{"compound": "Ba3FeTa2O9", "space_group": "No. 164", "method": "HSE06", "maximum local spin moment [Bohr magnetons]": 3.691}